Calculated properties

Calculations on a sheet of BN (boron nitride) (Fmm2, #42) (1L nanosheet) with optB88-vdW yield a cleavage energy of 0.42 J m⁻².
With DFT-PBEsol, we obtain for Cd2Be (C2/c, #15) a N(E) within ~0.4 eV of EF of 0.266 states/eV per atom, a direction-averaged Drude plasma frequency of 7.248 eV and a directionally averaged resistivity–mean free path product of 11.24 10⁻¹⁶ Ω m².
Calculations on the (110) surface of CsKO (F-43m) (4.7 Å film) with HSE06@PBE yield an ionisation energy of 3.39 eV.
With PBE+D3(BJ), we obtain for Mn3CrO8 (R-3m, #166) an a of 5.760 angstrom, a c-axis lattice parameter of 13.63 angstrom, a volumetric mass density of 4.385 g/cm^3, an average nearest-neighbor distance of 1.914 angstrom and an average layer spacing d_avg of 4.544 angstrom.
Calculations on a (110) slab of AlCuNi (F-43m, #216) (7.9 Å thick layer) with DFT-PBE yield a workfunction of 4.38 eV.
With r2SCAN+rVV10, we obtain for SnHf2S6 (C2/m, #12) (remark: doubtful: it includes the strain energy of another functional's geometry) an E_f of -1.42 eV per atom.
Calculations on Hf on the Ta site in W2TaSi6 (C2/m, #12) (1 of 5 replaced) with DFT (r2SCAN) yield an a of 8.564 angstrom, a cell length b of 3.225 angstrom, a c-axis lattice parameter of 9.743 angstrom, an avg. dopant–NN distance (10 neighbors) of 2.692 angstrom and an atomic volume change ΔΩ/Ω0 of 0.663 %.
With DFT (LDA), we obtain for a sheet of Mg4H2O5 (P-3m1) (1 layer) an electron affinity of 1.18 eV.
Calculations on a sheet of Sb2S3 (antimony trisulfide) (Pnma, #62) (1L nanosheet) with PBE+D3(BJ) yield a computed min. direct gap of 1.296 eV. Measurements on bulk Sb2S3 (Pnma) find a smallest direct gap of 1.72 eV (single crystal, direct, optical absorption).
With DFT (r2SCAN), we obtain for HfGeSi2O8 (I-4m2, #119) a computed bandgap energy of 2.25 eV.
Calculations on SnCuAg2 (P2_1/m, #11) with DFT (r2SCAN) yield a N(E) within ~0.2 eV of EF of 0.243 states/eV per atom.
With DFT (LDA), we obtain for a sheet of vulcanite (copper monotelluride) (2 ML) a N(E) within ~0.2 eV of EF of 0.338 states/eV per atom.
Calculations on a (10-10) slab of ZrCsBr3 (P6_3/mmc, #194) (13.8 Å thick layer) with DFT-PBEsol yield a workfunction of 2.67 eV.
With DFT-PBEsol, we obtain for the (11-20) surface of RuNiSi4 (R-3m) (3.9 Å film) a specific surface energy of 1.48 J m⁻².
With PBE+D3(BJ), we obtain for a neutral Te vacancy (site 2 of 6) in BiSb3Te6 (Cm) (30-atom cell, from the pure elements) an E_form of 1.58 eV.
With PBE+D3(BJ), we obtain for a sheet of 2H-WSSe (P63mc) (1 layer) (remark: doubtful) an average electron effective mass of 0.65 m_e.